Relaxed structures from a DFT study of Fe on Ga's site at the Ga core of the Lomer edge dislocation in GaAs (F-43m)

They can include metastable forms and reference structures, such as a clean host or a free molecule. Learned potentials proposed many of the starting structures, and made any amorphous part.

The defect in the dipole's cell (As280FeGa279, net moment 5 μB), relaxed in r2SCAN:
560
Lattice="19.9079 -20.1493 -2.0116 19.9108 20.1493 1.9971 0 0 16.0337" pbc="T T T"
Ga 19.952 -18.006 -0.008
As 22.044 -16.567 -0.009
As 18.073 -16.516 -0.009
Ga 20.44 -12.253 -0.009
Ga 24.431 -12.285 -0.009
Ga 16.547 -12.149 -0.009
Ga 12.631 -11.979 -0.006
As 26.511 -10.884 -0.01
As 18.532 -10.757 -0.007
As 22.452 -10.814 -0.009
As 10.615 -10.673 -0.005
As 14.641 -10.683 -0.007
Ga 8.63 -6.672 -0.004
Ga 12.597 -6.675 -0.005
Ga 16.496 -6.565 -0.006
Ga 20.366 -6.477 -0.008
Ga 24.376 -6.47 -0.01
Ga 28.467 -6.378 -0.011
Ga 32.58 -6.379 -0.011
As 10.614 -5.362 -0.004
As 6.725 -5.218 -0.006
As 14.503 -5.225 -0.005
As 18.354 -5.038 -0.007
As 22.317 -5.028 -0.008
As 26.355 -4.975 -0.01
As 34.69 -4.978 -0.011
As 30.524 -4.855 -0.011
Ga 9.398 -1.236 -0.004
Ga 11.832 -1.237 -0.004
Ga 5.55 -0.818 -0.003
Ga 15.677 -0.822 -0.006
Ga 1.539 -0.75 -0.008
Ga 19.691 -0.743 -0.007
Ga 23.727 -0.699 -0.009
Ga 37.322 -0.702 -0.015
Ga 27.818 -0.621 -0.01
Ga 33.232 -0.621 -0.012
As 19.553 -19.406 1.997
Ga 18.292 -15.099 1.997
Ga 22.258 -15.144 1.996
As 20.328 -13.676 1.996
As 24.346 -13.738 1.995
As 16.477 -13.523 1.998
Ga 18.529 -9.363 1.998
Ga 22.453 -9.369 1.995
Ga 26.499 -9.394 1.994
Ga 10.614 -9.33 2
Ga 14.628 -9.337 1.998
As 8.605 -8.014 2
As 12.625 -8.019 1.999
As 16.578 -7.935 1.998
As 20.469 -7.902 1.996
As 24.462 -7.93 1.995
As 28.511 -7.876 1.994
Ga 10.615 -4.029 2
Ga 6.844 -3.86 2.001
Ga 14.386 -3.863 1.999
Ga 18.159 -3.625 1.997
Ga 22.129 -3.597 1.996
Ga 26.22 -3.52 1.994
Ga 34.829 -3.521 1.992
Ga 30.525 -3.361 1.993
As 8.791 -2.511 2
As 12.439 -2.513 2
As 5.12 -2.211 2.002
As 16.11 -2.214 1.998
As 20.048 -2.149 1.997
As 24.058 -2.118 1.995
As 36.991 -2.119 1.991
As 28.222 -2.023 1.994
As 32.827 -2.024 1.992
Ga 8.182 1.91 2.001
Ga 13.049 1.911 1.999
Ga 4.053 2.096 2
Ga 17.18 2.098 1.997
Ga 21.192 2.146 1.996
Ga 25.129 2.206 1.996
Ga 35.923 2.203 1.989
Ga 28.792 2.682 1.993
Ga 32.258 2.681 1.993
As 10.618 3.107 2.001
As 6.24 3.468 2.002
As 14.993 3.467 1.999
As 19.098 3.584 1.997
As 23.068 3.637 1.997
As 26.769 3.933 1.994
As 34.282 3.931 1.992
As 30.525 4.279 1.993
Ga 8.602 7.72 2.002
Ga 12.634 7.718 2
Ga 16.711 7.865 1.998
Ga 20.703 7.9 1.997
Ga 24.596 8.009 1.995
Ga 28.51 8.173 1.994
As 10.618 9.244 2.001
As 14.631 9.265 1.999
As 18.689 9.337 1.998
As 22.61 9.397 1.995
As 26.502 9.473 1.994
Ga 24.639 13.597 1.988
Ga 16.76 13.676 2
Ga 20.773 13.676 1.997
As 18.817 15.115 2.003
As 22.778 15.127 1.988
Ga 19.951 -18.006 4.002
As 22.044 -16.567 4.001
As 18.073 -16.516 4.002
Ga 20.439 -12.253 4.002
Ga 24.431 -12.285 3.999
Ga 16.547 -12.148 4.005
Ga 12.63 -11.978 4.004
As 26.511 -10.884 3.998
As 18.531 -10.757 4.003
As 22.452 -10.814 4
As 10.615 -10.672 4.005
As 14.64 -10.683 4.004
Ga 8.632 -6.673 4.005
Ga 12.598 -6.676 4.003
Ga 16.497 -6.565 4.002
Ga 20.367 -6.477 4
Ga 24.377 -6.469 3.999
Ga 28.468 -6.378 3.998
Ga 32.581 -6.379 3.997
As 10.616 -5.362 4.004
As 6.727 -5.221 4.005
As 14.503 -5.225 4.003
As 18.354 -5.038 4.001
As 22.317 -5.028 4
As 26.356 -4.976 3.998
As 34.693 -4.976 3.996
As 30.524 -4.855 3.997
Ga 9.398 -1.237 4.004
Ga 11.833 -1.238 4.005
Ga 5.553 -0.822 4.007
Ga 15.677 -0.822 4.002
Ga 1.542 -0.739 4.008
Ga 19.691 -0.743 4.001
Ga 23.727 -0.699 4
Ga 37.323 -0.701 3.995
Ga 27.818 -0.621 3.998
Ga 33.232 -0.621 3.996
As 7.749 0.53 4.006
As 13.481 0.53 4.003
As 3.677 0.696 4.008
As 17.554 0.695 4.001
As 21.585 0.744 4
As 25.622 0.817 4
As 35.429 0.816 3.995
As 29.281 1.344 3.998
As 31.768 1.343 3.997
Ga 10.617 4.633 4.004
Ga 6.402 4.909 4.006
Ga 14.831 4.91 4.003
Ga 18.885 5.008 4.002
Ga 22.851 5.054 4.001
Ga 26.679 5.307 3.999
Ga 34.372 5.304 3.996
Ga 30.525 5.579 3.998
As 8.582 6.213 4.005
As 12.652 6.213 4.004
As 16.795 6.412 4.003
As 20.814 6.477 4.001
As 24.665 6.632 3.999
As 28.515 6.839 3.999
As 32.536 6.837 3.997
Ga 10.617 10.748 4.005
Ga 14.641 10.754 4.004
Ga 18.688 10.782 4.002
Ga 22.612 10.791 3.999
Ga 26.512 10.822 3.997
As 16.676 12.218 4.004
As 24.56 12.225 3.995
As 12.63 12.273 4.005
As 20.671 12.251 4.001
Ga 22.982 16.526 4.001
Ga 19.011 16.552 4.002
As 21.092 18.001 4.001
As 19.554 -19.41 6.006
Ga 18.298 -15.109 6.012
Ga 22.26 -15.145 6.006
As 20.329 -13.677 6.006
As 24.348 -13.738 6.003
As 16.482 -13.529 6.011
Ga 18.53 -9.362 6.006
Ga 22.454 -9.368 6.004
Ga 26.499 -9.394 6.002
Ga 10.614 -9.33 6.009
Ga 14.627 -9.335 6.007
As 8.605 -8.014 6.011
As 12.624 -8.017 6.008
As 16.578 -7.934 6.007
As 20.47 -7.901 6.005
As 24.463 -7.93 6.003
As 28.511 -7.876 6.002
Ga 10.616 -4.029 6.008
Ga 6.844 -3.861 6.01
Ga 14.386 -3.863 6.008
Ga 18.159 -3.626 6.005
Ga 22.129 -3.597 6.004
Ga 26.22 -3.52 6.002
Ga 34.829 -3.521 6
Ga 30.525 -3.361 6.001
As 8.792 -2.511 6.008
As 12.44 -2.513 6.009
As 5.12 -2.211 6.012
As 16.11 -2.214 6.006
As 20.048 -2.149 6.005
As 24.058 -2.118 6.004
As 36.991 -2.119 5.999
As 28.222 -2.023 6.002
As 32.827 -2.024 6
Ga 8.182 1.91 6.011
Ga 13.049 1.911 6.007
Ga 4.053 2.096 6.016
Ga 17.18 2.098 6.005
Ga 21.192 2.146 6.005
Ga 25.129 2.206 6.004
Ga 35.923 2.203 6
Ga 28.792 2.682 6.002
Ga 32.258 2.681 6.001
As 10.618 3.107 6.008
As 6.24 3.468 6.011
As 14.993 3.467 6.007
As 19.098 3.584 6.006
As 23.068 3.637 6.005
As 26.769 3.933 6.003
As 34.282 3.931 6.001
As 30.525 4.278 6.002
Ga 8.601 7.719 6.008
Ga 12.634 7.718 6.007
Ga 16.711 7.865 6.007
Ga 20.704 7.901 6.005
Ga 24.597 8.01 6.004
Ga 28.508 8.175 6.003
As 10.617 9.243 6.008
As 14.63 9.264 6.007
As 18.689 9.337 6.007
As 22.611 9.398 6.004
As 26.5 9.477 6.003
Ga 24.644 13.588 6.004
Ga 16.764 13.679 6.007
Ga 20.774 13.674 6.006
As 18.823 15.121 6.006
As 22.786 15.113 6.005
Ga 19.97 -18.029 8.021
As 22.052 -16.571 8.009
As 18.087 -16.533 8.019
Ga 20.44 -12.253 8.01
Ga 24.432 -12.285 8.008
Ga 16.547 -12.146 8.012
Ga 12.631 -11.979 8.012
As 26.511 -10.884 8.007
As 18.532 -10.757 8.011
As 22.453 -10.814 8.008
As 10.615 -10.673 8.013
As 14.64 -10.681 8.011
Ga 8.63 -6.672 8.015
Ga 12.597 -6.675 8.012
Ga 16.497 -6.565 8.011
Ga 20.366 -6.477 8.009
Ga 24.377 -6.469 8.007
Ga 28.467 -6.379 8.006
Ga 32.58 -6.38 8.005
As 10.614 -5.361 8.013
As 6.725 -5.218 8.016
As 14.503 -5.224 8.012
As 18.354 -5.038 8.01
As 22.317 -5.028 8.008
As 26.355 -4.975 8.007
As 34.69 -4.978 8.004
As 30.524 -4.855 8.005
Ga 9.398 -1.237 8.013
Ga 11.832 -1.238 8.013
Ga 5.55 -0.818 8.017
Ga 15.677 -0.822 8.01
Ga 1.539 -0.75 8.024
Ga 19.691 -0.743 8.009
Ga 23.727 -0.699 8.008
Ga 37.322 -0.703 8.005
Ga 27.818 -0.621 8.007
Ga 33.232 -0.621 8.005
As 7.75 0.531 8.015
As 13.481 0.53 8.011
As 3.676 0.699 8.025
As 17.554 0.695 8.009
As 21.586 0.744 8.009
As 25.622 0.817 8.008
As 35.429 0.815 8.004
As 29.282 1.344 8.006
As 31.769 1.343 8.005
Ga 10.62 4.634 8.011
Ga 6.408 4.915 8.011
Ga 14.832 4.91 8.011
Ga 18.885 5.008 8.01
Ga 22.851 5.054 8.009
Ga 26.68 5.307 8.007
Ga 34.373 5.303 8.006
Ga 30.526 5.579 8.006
As 8.586 6.217 8.012
As 12.653 6.214 8.012
As 16.796 6.412 8.011
As 20.814 6.477 8.009
As 24.665 6.632 8.008
As 28.516 6.839 8.006
As 32.537 6.836 8.005
Ga 10.617 10.747 8.012
Ga 14.641 10.754 8.011
Ga 18.688 10.782 8.011
Ga 22.612 10.791 8.009
Ga 26.512 10.822 8.01
As 16.676 12.217 8.01
As 24.56 12.225 8.012
As 12.63 12.273 8.012
As 20.671 12.251 8.01
Ga 22.982 16.526 8.01
Ga 19.011 16.552 8.01
As 21.093 18.001 8.009
As 19.588 -19.474 10.014
Ga 18.296 -15.104 10.014
Ga 22.26 -15.146 10.013
As 20.33 -13.677 10.013
As 24.348 -13.738 10.012
As 16.48 -13.526 10.015
Ga 18.53 -9.362 10.014
Ga 22.454 -9.368 10.012
Ga 26.5 -9.394 10.011
Ga 10.614 -9.33 10.017
Ga 14.627 -9.335 10.015
As 8.605 -8.015 10.018
As 12.624 -8.017 10.016
As 16.578 -7.934 10.015
As 20.47 -7.901 10.013
As 24.463 -7.93 10.011
As 28.511 -7.876 10.01
Ga 10.612 -4.028 10.017
Ga 6.837 -3.855 10.02
Ga 14.385 -3.863 10.016
Ga 18.159 -3.625 10.014
Ga 22.129 -3.597 10.012
Ga 26.22 -3.52 10.011
Ga 34.825 -3.524 10.008
Ga 30.524 -3.362 10.01
As 8.788 -2.509 10.017
As 12.438 -2.513 10.017
As 5.115 -2.203 10.025
As 16.109 -2.214 10.015
As 20.047 -2.149 10.014
As 24.057 -2.118 10.012
As 36.986 -2.126 10.005
As 28.222 -2.023 10.011
As 32.825 -2.025 10.009
Ga 8.191 1.914 10.017
Ga 13.051 1.911 10.015
Ga 4.081 2.11 10.027
Ga 17.18 2.098 10.014
Ga 21.192 2.146 10.013
Ga 25.13 2.206 10.013
Ga 35.928 2.199 10.01
Ga 28.794 2.682 10.011
Ga 32.262 2.68 10.009
As 10.624 3.11 10.016
As 6.256 3.479 10.015
As 14.994 3.467 10.015
As 19.098 3.584 10.014
As 23.069 3.637 10.013
As 26.77 3.933 10.011
As 34.287 3.928 10.009
As 30.528 4.278 10.01
Ga 8.602 7.72 10.017
Ga 12.634 7.718 10.016
Ga 16.711 7.865 10.015
Ga 20.703 7.9 10.014
Ga 24.597 8.009 10.012
Ga 28.51 8.173 10.011
As 10.618 9.244 10.017
As 14.631 9.265 10.016
As 18.689 9.337 10.015
As 22.61 9.397 10.013
As 26.502 9.473 10.013
Ga 24.639 13.597 10.019
Ga 16.76 13.676 10.014
Ga 20.773 13.676 10.015
As 18.817 15.114 10.009
As 22.778 15.127 10.022
Ga 19.97 -18.029 12.007
As 22.053 -16.571 12.016
As 18.087 -16.533 12.008
Ga 20.44 -12.253 12.017
Ga 24.432 -12.285 12.016
Ga 16.547 -12.146 12.018
Ga 12.631 -11.979 12.02
As 26.511 -10.884 12.015
As 18.532 -10.757 12.018
As 22.453 -10.814 12.016
As 10.615 -10.673 12.021
As 14.64 -10.681 12.019
Ga 8.63 -6.672 12.022
Ga 12.597 -6.674 12.02
Ga 16.497 -6.565 12.019
Ga 20.366 -6.477 12.017
Ga 24.376 -6.469 12.015
Ga 28.467 -6.379 12.015
Ga 32.58 -6.38 12.014
As 10.614 -5.361 12.021
As 6.725 -5.22 12.022
As 14.503 -5.224 12.02
As 18.354 -5.038 12.018
As 22.317 -5.028 12.017
As 26.355 -4.975 12.015
As 34.69 -4.978 12.013
As 30.523 -4.855 12.014
Ga 9.399 -1.238 12.021
Ga 11.834 -1.238 12.022
Ga 5.548 -0.793 12.023
Ga 15.677 -0.822 12.019
Fe 1.627 -0.746 12.025
Ga 19.691 -0.743 12.018
Ga 23.727 -0.699 12.017
Ga 37.323 -0.713 12.012
Ga 27.818 -0.62 12.015
Ga 33.232 -0.623 12.013
As 7.76 0.537 12.023
As 13.481 0.53 12.02
As 3.666 0.726 12.025
As 17.554 0.695 12.018
As 21.585 0.744 12.017
As 25.622 0.817 12.017
As 35.432 0.809 12.011
As 29.282 1.343 12.014
As 31.77 1.343 12.013
Ga 10.62 4.635 12.021
Ga 6.41 4.916 12.023
Ga 14.833 4.91 12.02
Ga 18.885 5.008 12.018
Ga 22.851 5.053 12.017
Ga 26.68 5.306 12.015
Ga 34.374 5.303 12.013
Ga 30.527 5.578 12.014
As 8.587 6.218 12.022
As 12.654 6.214 12.021
As 16.796 6.412 12.019
As 20.814 6.477 12.018
As 24.665 6.631 12.016
As 28.516 6.838 12.015
As 32.537 6.835 12.013
Ga 10.617 10.747 12.021
Ga 14.641 10.754 12.02
Ga 18.688 10.783 12.019
Ga 22.611 10.792 12.017
Ga 26.513 10.82 12.016
As 16.676 12.218 12.02
As 24.561 12.222 12.018
As 12.629 12.273 12.021
As 20.67 12.251 12.019
Ga 19.005 16.543 12.01
Ga 22.96 16.555 12.029
As 21.048 18.026 12.051
As 19.554 -19.409 14.022
Ga 18.298 -15.109 14.015
Ga 22.26 -15.145 14.02
As 20.33 -13.677 14.02
As 24.348 -13.738 14.02
As 16.482 -13.529 14.019
Ga 18.53 -9.362 14.022
Ga 22.453 -9.368 14.02
Ga 26.499 -9.394 14.02
Ga 10.614 -9.33 14.025
Ga 14.627 -9.335 14.023
As 8.605 -8.015 14.026
As 12.624 -8.017 14.024
As 16.578 -7.934 14.023
As 20.47 -7.901 14.021
As 24.463 -7.93 14.02
As 28.511 -7.876 14.019
Ga 10.612 -4.029 14.026
Ga 6.837 -3.855 14.024
Ga 14.385 -3.863 14.025
Ga 18.159 -3.625 14.022
Ga 22.129 -3.597 14.021
Ga 26.219 -3.52 14.019
Ga 34.825 -3.524 14.018
Ga 30.524 -3.361 14.018
As 8.788 -2.51 14.025
As 12.438 -2.513 14.026
As 5.114 -2.203 14.022
As 16.109 -2.214 14.023
As 20.047 -2.149 14.022
As 24.057 -2.118 14.021
As 36.986 -2.126 14.018
As 28.222 -2.023 14.019
As 32.825 -2.025 14.018
Ga 8.191 1.914 14.029
Ga 13.051 1.911 14.024
Ga 4.081 2.11 14.022
Ga 17.18 2.098 14.022
Ga 21.192 2.146 14.021
Ga 25.13 2.206 14.021
Ga 35.928 2.199 14.013
Ga 28.794 2.682 14.018
Ga 32.262 2.68 14.018
As 10.623 3.11 14.026
As 6.256 3.479 14.031
As 14.994 3.467 14.024
As 19.098 3.584 14.023
As 23.068 3.637 14.022
As 26.771 3.933 14.019
As 34.287 3.928 14.017
As 30.528 4.277 14.018
Ga 8.602 7.72 14.027
Ga 12.634 7.718 14.025
Ga 16.711 7.865 14.024
Ga 20.703 7.9 14.022
Ga 24.596 8.009 14.02
Ga 28.51 8.173 14.019
As 10.618 9.244 14.026
As 14.631 9.265 14.024
As 18.689 9.337 14.023
As 22.61 9.397 14.021
As 26.502 9.473 14.02
Ga 24.639 13.595 14.02
Ga 16.762 13.678 14.024
Ga 20.771 13.677 14.022
As 18.818 15.121 14.023
As 22.779 15.122 14.022
As 7.75 0.531 16.03
As 13.481 0.53 16.028
As 3.675 0.699 16.024
As 17.554 0.695 16.026
As 21.586 0.745 16.026
As 25.622 0.817 16.025
As 35.429 0.815 16.019
As 29.282 1.344 16.023
As 31.769 1.343 16.022
Ga 10.62 4.635 16.031
Ga 6.408 4.915 16.036
Ga 14.832 4.91 16.028
Ga 18.885 5.008 16.027
Ga 22.851 5.053 16.026
Ga 26.68 5.306 16.023
Ga 34.374 5.302 16.02
Ga 30.527 5.578 16.022
As 8.586 6.217 16.032
As 12.653 6.214 16.03
As 16.796 6.412 16.028
As 20.814 6.477 16.026
As 24.665 6.631 16.024
As 28.516 6.838 16.023
As 32.537 6.835 16.021
Ga 10.617 10.747 16.03
Ga 14.641 10.754 16.029
Ga 18.688 10.783 16.028
Ga 22.611 10.792 16.025
Ga 26.513 10.82 16.024
As 16.676 12.218 16.028
As 24.561 12.222 16.023
As 12.629 12.273 16.03
As 20.67 12.251 16.026
Ga 19.005 16.543 16.035
Ga 22.96 16.555 16.015
As 21.047 18.026 15.993
